Computed values

PET-OMat-S (machine-learned potential) gives the V_S⁰ defect (next to 4 Cd) in Cd2HgS3 (space group P3m1, no. 156) (-1% equibiaxial strain in (0001) ∥ cubic {111}, supercell size: 24 atoms, pure elemental reservoirs) a defect formation energy of 2.67 eV.
MACE-MPA-0 (machine-learned potential) gives the O_i⁰ defect in Si3C (space group P3m1, no. 156) (supercell of 36 atoms, under silicon-rich conditions) a defect formation energy of -3.04 eV.